DFT results

Ag3 As2 O8 (#14) | r2SCAN | formation enthalpy -0.8 eV/atom
Ag2Ga2Bi (P4/mbm) | r2SCAN | V_zz at the Bi nucleus -7.94 ×10²¹ V/m² | (V_xx − V_yy)/V_zz at the Bi site 0.00 | Bi quadrupolar coupling constant C_Q (absolute value) 81.0 MHz | position of the highest-frequency peak in the bismuth NQR spectrum 13.5 MHz